First-principles data

[ωB97M-V//ωB97X-D3(BJ)] the gas-phase dissociation SiCl2(NHMe2)⁺ → SiCl(NHMe2)⁺ + Cl (remark: not checked against measurements): dissociation energy (T = 0 K) = 2.76 eV